Computed values

Calculations on an In atom (neighbours O at 2.11, 2.15, 2.17, 2.28 and 2.31 Å; H at 1.77 Å; nearest metal Ga at 3.04 Å; 1.77 Å from the defect) at interstitial H (charge -1; as H on metal; nearest metals In at 1.8 Å, In at 2.1 Å, Ga at 2.7 Å, In at 3.2 Å and Ga at 3.4 Å) in amorphous In-Ga mixed oxide with a molar In-to-Ga ratio of 1:1 with HSE06 on r²SCAN geometries (remark: such values missed their lab check, which had only other elements; a learned potential made the glass; usually not the lowest form at this charge; includes a lasting rearrangement of the glass; the sign means little, as η is near 1) yield a quadrupole coupling C_Q of ¹¹⁵In of 271 MHz and a field-gradient asymmetry η of 0.92. With HSE06 on r²SCAN geometries, we obtain for an In atom (bonded to 6 O; 3.99 Å from the defect) at an O vacancy holding two H (charge 0; as two H on metals; the missing O was bonded to 3 In and 1 Zn; nearest metals In at 1.7 Å, Zn at 2.3 Å, In at 2.4 Å, In at 2.7 Å and In at 3.6 Å) in amorphous In-Zn mixed oxide with a molar In-to-Zn ratio of 1:3 (remark: such values missed their lab check, which had only other elements; a learned potential made the glass) a quadrupole coupling C_Q of ¹¹⁵In of -179 MHz. Calculations on an In atom (neighbours O at 2.02, 2.07, 2.26 and 2.27 Å; H at 1.79 Å; nearest metal Zn at 3.31 Å; 1.79 Å from the defect) at an O vacancy holding two H (charge +2; as one H on metal and a hydroxyl; the missing O was bonded to 2 In, 1 Ga and 1 Zn; nearest metals In at 2.2 Å, Zn at 2.2 Å, In at 2.3 Å, Ga at 2.3 Å and In at 3.4 Å) in a-InGaZnO (In:Ga:Zn = 5:1:3) with r2SCAN meta-GGA (remark: such values missed their lab check, which had only other elements; a learned potential made the glass) yield a quadrupole coupling C_Q of ¹¹⁵In of 247 MHz and a field-gradient asymmetry η of 0.07. With r²SCAN with semicore states, we obtain for an In atom (bonded to 5 O at 2.05 to 2.18 Å) in amorphous In-Ga mixed oxide with a molar In-to-Ga ratio of 3:1 (melt-quench model no. 5, without defects) (remark: such values missed their lab check, which had only other elements; a learned potential made the glass; the sign means little, as η is near 1) a quadrupole coupling C_Q of ¹¹⁵In of 130 MHz. With HSE06 on r²SCAN geometries, we obtain for an In atom (with a share of the trapped electrons; neighbours O at 2.18, 2.25, 2.28, 2.30 and 2.41 Å; nearest metal In at 3.14 Å; 1.65 Å from the defect) at an O vacancy (charge 0; the missing O was bonded to 3 In; nearest metals In at 1.7 Å, In at 1.8 Å, In at 2.1 Å, In at 3.5 Å and In at 3.8 Å) in amorphous In-Zn mixed oxide with a molar In-to-Zn ratio of 5:1 (remark: such values missed their lab check, which had only other elements; a learned potential made the glass; it may ionize in a larger cell) a quadrupole coupling C_Q of ¹¹⁵In of 131 MHz and a field-gradient asymmetry η of 0.24. With HSE06 on r²SCAN geometries, we obtain for an In atom (with a share of the trapped electrons; neighbours O at 2.08, 2.21, 2.22 and 2.32 Å; nearest metal Zn at 2.71 Å; 2.45 Å from the defect) at an O vacancy holding one H (charge -1; as H on metal; the missing O was bonded to 2 In and 1 Ga; nearest metals Ga at 2.0 Å, In at 2.4 Å, In at 2.4 Å, Zn at 3.1 Å and Ga at 3.1 Å) in a-InGaZnO (In:Ga:Zn = 2:1:3) (remark: such values missed their lab check, which had only other elements; a learned potential made the glass; it may ionize in a larger cell; metals trap two of the electrons, and in HSE06 such forms are almost never as stable as charge +1; includes a lasting rearrangement of the glass) a quadrupole coupling C_Q of ¹¹⁵In of -176 MHz and a field-gradient asymmetry η of 0.65. Calculations on an In atom (bonded to 5 O; 2.61 Å from the defect) at interstitial H (charge +1; as a hydroxyl; nearest metals Zn at 2.4 Å, In at 2.6 Å, In at 2.8 Å, In at 2.8 Å and In at 3.4 Å) in amorphous In-Zn mixed oxide with a molar In-to-Zn ratio of 2:1 with HSE06 on r²SCAN geometries (remark: such values missed their lab check, which had only other elements; a learned potential made the glass; includes a lasting rearrangement of the glass) yield a quadrupole coupling C_Q of ¹¹⁵In of 274 MHz. Calculations on an In atom (bonded to 5 O and 1 H; to 5 O without the defect; 2.29 Å from the defect) at interstitial H (charge -1; as H on metal; nearest metals In at 1.9 Å, In at 2.3 Å, Ga at 3.0 Å, Ga at 3.1 Å and In at 3.2 Å) in amorphous In-Ga mixed oxide with a molar In-to-Ga ratio of 2:1 with r2SCAN meta-GGA (remark: such values missed their lab check, which had only other elements; a learned potential made the glass; usually not the lowest form at this charge) yield a quadrupole coupling C_Q of ¹¹⁵In of -337 MHz and a field-gradient asymmetry η of 0.70. Calculations on an In atom (bonded to 5 O and 1 H; to 5 O without the defect; 1.87 Å from the defect) at an O vacancy holding one H (charge +1; as H on metal; the missing O was bonded to 1 In and 2 Zn; nearest metals Zn at 1.9 Å, In at 1.9 Å, Zn at 1.9 Å, Ga at 3.5 Å and Ga at 3.7 Å) in a-InGaZnO (In:Ga:Zn = 1:2:1) with LAK on r²SCAN geometries (remark: such values missed their lab check, which had only other elements; a learned potential made the glass; includes a lasting rearrangement of the glass; the sign means little, as η is near 1) yield a quadrupole coupling C_Q of ¹¹⁵In of 139 MHz. With LAK on r²SCAN geometries, we obtain for an In atom (with a share of the trapped electrons; neighbours O at 2.04, 2.17, 2.27, 2.39 and 2.56 Å; nearest metal Ga at 2.90 Å; 1.94 Å from the defect) at an O vacancy (charge 0; the missing O was bonded to 3 In and 1 Ga; nearest metals Ga at 1.7 Å, In at 1.9 Å, In at 2.4 Å, In at 2.9 Å and In at 3.5 Å) in amorphous In-Ga-Zn oxide (In:Ga:Zn = 10:1:1) (remark: such values missed their lab check, which had only other elements; a learned potential made the glass) a quadrupole coupling C_Q of ¹¹⁵In of -290 MHz and a field-gradient asymmetry η of 0.38. Calculations on an In atom (with a share of the trapped electrons; neighbours O at 2.19, 2.23, 2.25 and 2.26 Å; nearest metal Ga at 2.61 Å; 1.61 Å from the defect) at an O vacancy (charge 0; the missing O was bonded to 1 In and 2 Ga; nearest metals In at 1.6 Å, Ga at 1.7 Å, Ga at 2.2 Å, Zn at 3.4 Å and Zn at 3.5 Å) in amorphous In-Ga-Zn oxide (In:Ga:Zn = 2:1:1) with HSE06 on r²SCAN geometries (remark: such values missed their lab check, which had only other elements; a learned potential made the glass) yield a quadrupole coupling C_Q of ¹¹⁵In of 256 MHz and a field-gradient asymmetry η of 0.76. Calculations on an In atom (bonded to 6 O; to 5 O without the defect; 2.79 Å from the defect) at an O vacancy holding two H (charge 0; as one H on metal and a hydroxyl; the missing O was bonded to 3 In; nearest metals In at 2.0 Å, In at 2.2 Å, In at 2.3 Å, Zn at 3.0 Å and In at 3.2 Å) in amorphous InGaZnO$_4$ with HSE06 on r²SCAN geometries (remark: such values missed their lab check, which had only other elements; a learned potential made the glass; includes a lasting rearrangement of the glass; the sign means little, as η is near 1) yield a quadrupole coupling C_Q of ¹¹⁵In of 199 MHz. With HSE06 on r²SCAN geometries, we obtain for an In atom (bonded to 6 O; 3.49 Å from the defect) at an O vacancy (charge +2; the missing O was bonded to 2 In and 2 Zn; nearest metals In at 2.1 Å, In at 2.2 Å, Zn at 2.4 Å, Zn at 2.7 Å and Zn at 3.3 Å) in amorphous In-Zn oxide (In:Zn = 1:1) (remark: such values missed their lab check, which had only other elements; a learned potential made the glass) a quadrupole coupling C_Q of ¹¹⁵In of -157 MHz. With HSE06 on r²SCAN geometries, we obtain for an In atom (neighbours O at 2.13, 2.18, 2.22, 2.40 and 2.44 Å; H at 1.81 Å; nearest metal In at 3.05 Å; 1.81 Å from the defect) at interstitial H (charge -1; as H on metal; nearest metals In at 1.8 Å, In at 2.0 Å, In at 2.9 Å, In at 3.1 Å and In at 3.1 Å) in amorphous In2O3 (remark: such values missed their lab check, which had only other elements; a learned potential made the glass; usually not the lowest form at this charge; includes a lasting rearrangement of the glass) a quadrupole coupling C_Q of ¹¹⁵In of -341 MHz and a field-gradient asymmetry η of 0.83. Calculations on an In atom (bonded to 6 O; to 5 O without the defect; 2.04 Å from the defect) at an O vacancy with one H 4.3 Å away (charge +1; as H on metal; the missing O was bonded to 1 In and 2 Ga; the metals nearest to the vacant site are Ga at 1.9 Å, In at 2.0 Å, Ga at 2.3 Å, In at 2.9 Å and Ga at 3.5 Å) in amorphous In-Ga mixed oxide with a molar In-to-Ga ratio of 1:2 with LAK on r²SCAN geometries (remark: such values missed their lab check, which had only other elements; a learned potential made the glass) yield a quadrupole coupling C_Q of ¹¹⁵In of -268 MHz. With r²SCAN with semicore states, we obtain for an In atom (bonded to 5 O at 2.10 to 2.22 Å) in a-InGaZnO (In:Ga:Zn = 4:1:1) (melt-quench model no. 6, without defects) (remark: such values missed their lab check, which had only other elements; a learned potential made the glass) a quadrupole coupling C_Q of ¹¹⁵In of 338 MHz.